Calculated properties

r2SCAN run on dolomite-type SrMg(CO₃)₂ finished: magnetic moment per atom = 0.0 μB per atom
r2SCAN run on V₂₀PtSi₄C₇ (Cmm2) finished: magnetic moment per atom = 0.0 μB per atom
r2SCAN run on LaAg₃Au (P2₁/m) finished: magnetic moment per atom = 0.0 μB per atom
r2SCAN+rVV10 run on LiHg₁₂ (Im-3) finished: magnetic moment per atom = 0.0 μB per atom
r2SCAN run on ErMo₂Al₄ (I4/mmm) (remark: 4f moments left out) finished: magnetic moment per atom = 0.0 μB per atom
r2SCAN+rVV10 run on BN (P-6m2) finished: magnetic moment per atom = 0.0 μB per atom
r2SCAN+rVV10 run on Sn₂P₂Se₆ (Pc) finished: magnetic moment per atom = 0.0 μB per atom
r2SCAN run on RaAlF₅ (P2₁2₁2₁) finished: magnetic moment per atom = 0.0 μB per atom
HSE06 run on TlPaO3 (Pm-3m) finished: magnetic moment per atom = 0.0 μB per atom
r2SCAN run on TiPt₅Sb (P4/mmm) finished: magnetic moment per atom = 0.0 μB per atom
r2SCAN+U run on LiNiNbO4 (P4322) finished: magnetic moment per atom = 0.0 μB per atom
r2SCAN run on tetragonal MoB finished: magnetic moment per atom = 0.0 μB per atom
r2SCAN run on AcMnO₃ (Pm-3m) finished: magnetic moment per atom = 0.8 μB per atom
r2SCAN run on IrCd (Pm-3m) finished: magnetic moment per atom = 0.0 μB per atom
r2SCAN+rVV10 run on 1:2 ordered perovskite Ba₃MgTa₂O₉ finished: magnetic moment per atom = 0.0 μB per atom
r2SCAN run on Ba2CdAs2 (Cmc21) finished: magnetic moment per atom = 0.0 μB per atom
HSE06 run on NiTiTeO6 (P42nm) finished: magnetic moment per atom = 0.0 μB per atom
r2SCAN+rVV10 run on Ra₂Ca₂Bi₂S (I4/mmm) finished: magnetic moment per atom = 0.0 μB per atom
HSE06 run on 3R-YCuO₂ finished: magnetic moment per atom = 0.0 μB per atom
r2SCAN+rVV10 run on Zn₂SnGeN₄ (Pmn2₁) finished: magnetic moment per atom = 0.0 μB per atom
r2SCAN run on Zn8Be7PtS16 (P1) (remark: the magnetic order is undecided) finished: magnetic moment per atom = 0.1 μB per atom
r2SCANh run on Cu₁₆Si₈OSe₁₆S₇ (Pm) finished: magnetic moment per atom = 0.0 μB per atom
r2SCAN run on MgHgTe2 (I-42d) finished: magnetic moment per atom = 0.0 μB per atom
PBEsol run on YSc2Sb (Cmcm) finished: magnetic moment per atom = 0.0 μB per atom